1. baddeleyite (zirconium dioxide), zirconium-site aluminum neighboring oxygen-site nitrogen, charge +3, spin 1/2, on the O site with 3 Zr at a mean 2.09 Å, about C1 symmetry, nucleus: O with 1 N at 1.35 Å and 2 Zr at 2.19 to 2.31 Å, 1.35 Å from the atom with the most spin: DD-PBE0 on HSE06 geometries isotropic part of the ¹⁷O hyperfine tensor -10.2 MHz, anisotropic part b of the ¹⁷O hyperfine interaction (A∥ = a_iso + 2b) -20.8 MHz, eQV_zz/h at the ¹⁷O nucleus -12.7 MHz, spin density integrated over the atom's Voronoi cell 0.112 electrons
2. α-aluminum oxide (#167), tantalum interstitial, charge +2, spin 1/2, about Ci symmetry, nucleus: O with 4 Al at 1.88 to 2.20 Å and 1 Ta at 2.11 Å, 2.11 Å from the atom with the most spin, mean of 2 alike: PBEsol on HSE06 geometries (remark: this charge is never the stable one) isotropic part of the ¹⁷O hyperfine tensor 1.74 MHz, anisotropic part b of the ¹⁷O hyperfine interaction (A∥ = a_iso + 2b) -5.68 MHz, spin density integrated over the atom's Voronoi cell 0.059 electrons
3. monoclinic HfO2 (P21/c), Mg on Hf's site next to W on Hf's site, charge +1, spin 1/2, about C1 symmetry, nucleus: O with 1 Mg at 2.16 Å and 2 Hf at 2.17 to 2.24 Å, with the most spin: PBEsol on HSE06 geometries (remark: this charge is never the stable one) isotropic part of the ¹⁷O hyperfine tensor -20.1 MHz, anisotropic part b of the ¹⁷O hyperfine interaction (A∥ = a_iso + 2b) -88.3 MHz, eQV_zz/h at the ¹⁷O nucleus -9.73 MHz, spin density integrated over the atom's Voronoi cell 0.611 electrons
4. HZO (#7), hafnium-site gallium neighboring oxygen-site nitrogen, polar orthorhombic phase, Hf and Zr in alternate (001) planes, charge +1, spin 1/2, on the O site with 2 Hf and 1 Zr at a mean 2.11 Å, about C1 symmetry, nucleus: O with 1 Hf at 2.11 Å, 2 Zr at 2.11 to 2.23 Å and 1 Ga at 2.15 Å, 2.97 Å from the atom with the most spin: r2SCAN on HSE06 geometries (remark: in a test radical the isotropic part was over 25% off the all-electron value) isotropic part of the ¹⁷O hyperfine tensor -2.44 MHz, anisotropic part b of the ¹⁷O hyperfine interaction (A∥ = a_iso + 2b) -1.21 MHz